optB88-vdW on rev-vdW-DF2 geometries gives an ordered monolayer of the phosphonic acid C8H19O3P (R-PO(OH)2 → RPO3* + H2, R = octyl) on Cu(100) (clean surface) (3.94 molecules per nm², 1 per cell) (remark: not checked against measurements; noisy by about 0.05 eV) a work function of the uncoated surface of 4.82 eV.

rev-vdW-DF2 gives adsorbed NH3 + adsorbed Cl → adsorbed NH2 + adsorbed HCl on Si-terminated CoSi2(111) a N-H distance in the transition state (breaking bond) of 1.91 Å, a H-Cl distance in the transition state (forming bond) of 1.33 Å, a magnitude of the transition state's imaginary frequency (rigid slab) of 111 cm-1, a net Bader charge on the adsorbate in the transition state of -0.71 e and a zero-point correction to the forward barrier of -0.15 eV.

DFT-r2SCAN predicts that an O atom (bonded to 1 In and 2 Ga; 3.06 Å from the defect) at an O vacancy holding one H (charge +1; as H on metal; the missing O was bonded to 1 In, 2 Ga and 1 Zn; nearest metals Zn at 1.9 Å, In at 2.0 Å, Ga at 2.4 Å, Ga at 2.9 Å and Ga at 3.2 Å) in amorphous indium gallium zinc oxide with an atomic ratio of In:Ga:Zn = 1:2:1 (remark: such values missed their lab check; a learned potential made the glass; includes a lasting rearrangement of the glass) has a quadrupole coupling C_Q of ¹⁷O of 5.78 MHz and a field-gradient asymmetry η of 0.28.

DFT-PBEsol predicts that AuCu3-type YIn3 in No. 221 (remark: not checked against measurements) has a ballistic conductance per area (across the (001) plane) of 0.677 ×10¹⁵ S/m², a ballistic conductance per area (across the (110) plane) of 0.677 ×10¹⁵ S/m², a ballistic conductance per area (across the (111) plane) of 0.664 ×10¹⁵ S/m² and a ballistic conductance per area (mean over all planes) of 0.677 ×10¹⁵ S/m².

DLPNO-CCSD(T)/CBS//B3LYP-D4 plus ωB97M-V/SMD solvation predicts that the aqueous Si(OH)3-CH2SiH3 + H2O reaction (Si–C cleavage, cluster model of SiC or SiCO) (1 further explicit water, in pure water, direct path with no adduct) (remark: this method missed its lab check) has a Gibbs energy barrier at 25 °C (largest rise from the reactants or any minimum reached first) of 204.4 kJ/mol and a log10 of the Eyring rate per bond in s⁻¹ (25 °C, in pure water) of -23.0.

r2SCAN+rVV10 gives an M-phase (P21/c) HfO2 (-111) film with 5 layers of metal ions and vacuum on both sides (with 4 × (O replaced by 2 F) on each face per 44 Å² cell) (remark: not checked against measurements) a surface stress along the cell's 6.69 Å edge (positive if tensile) of 0.05 N/m, a surface stress perpendicular to the cell's 6.69 Å edge (positive if tensile) of -0.98 N/m and a magnitude of the shear surface stress along the cell's 6.69 Å edge of 0.71 N/m.

DFT-r2SCAN predicts that Sn_Ga at a c-type screw threading dislocation in GaN in No. 186 (Burgers vector [0001], line along [0001], lowest core structure found, one defect per 10.4 Å of line) (remark: not checked against measurements) has a transition level above the bulk valence band (+1/-1, at the core) of 1.97 eV.

r2SCAN+rVV10 predicts that ZrO2:Ge (6.25 cat%) in the monoclinic P21/c phase (clamped to the polar phase's (111) plane at +2% biaxial strain, in its own lowest orientation, one quasi-random Zr30Ge2O64 cell) has a density of 5.988 g/cm³ and an effective polar phonon frequency of 339 cm-1.

r2SCAN+rVV10 gives the polar Pca2₁ phase of Hf0.5Zr0.5O2 with 6.25 cat.% Be and compensating vacancies on 3.12% of O sites (stress-free, one quasi-random Hf15Zr15Be2O62 cell, single domain, axis 1 the long one and 3 along the polarization as counted from fluorite) (remark: not checked against measurements) an elastic constant C11 of 332 GPa, an elastic constant C22 of 380 GPa, an elastic constant C33 of 397 GPa, an elastic constant C23 of 132 GPa, an elastic constant C13 of 111 GPa and an elastic constant C12 of 131 GPa.

ωB97M-V//ωB97X-D3(BJ) predicts that the gas-phase reaction HfCpCl3 + HOSiH2OSiH2OH → Hf(OSiH2OSiH2OH)CpCl2 + HCl (second reactant: a molecular model of a pair of neighbouring silanols; surface modeled: silica) (remark: not checked against measurements; the saddle lies below the separated products; a proton relay through the neighboring OH wasn't searched, and can be far lower; another of the model's groups binds in the highest saddle, which may lie too low) has an activation enthalpy at 298 K (from separated reactants, singlet path) of -41.6 kJ/mol.

scalar-relativistic LDA gives a pair of neutral Se and Br atoms in vacuum (lowest electronic state found, head-on collision, by centre-of-mass energy) (remark: not checked against measurements) a distance of closest approach (at 1 eV) of 1.753 Å, a distance of closest approach (at 3 eV) of 1.689 Å, a distance of closest approach (at 10 eV) of 1.547 Å, a distance of closest approach (at 30 eV) of 1.349 Å, a distance of closest approach (at 100 eV) of 1.081 Å and a distance of closest approach (at 300 eV) of 0.831 Å.

DFT-HSE06 predicts that an O vacancy that has trapped two H in amorphous In–Zn oxide of composition In:Zn = 1:1 (mean over sites) (remark: a learned potential made the glass; not checked against measurements) has a lowest single-hop barrier (charge 0, H moves among the metals) of 0.66 eV.